Calculated properties

Q: What does r2SCAN + T-matrix give for Ba on C's site in 3C-SiC in F-43m (charge +4) (remark: not checked against measurements; the defect's scattering is probably a little low; a charged defect's resonance can depend on the cell's size)?
A: The first (lowest) phonon-scattering resonance frequency, from phase shifts, whether sharp or broad is 2.2 THz.